We ran r²SCAN+U+rVV10 on CuScO3 (Pnma) and found that its shear modulus μ is 90 GPa and its tensile modulus is 235 GPa.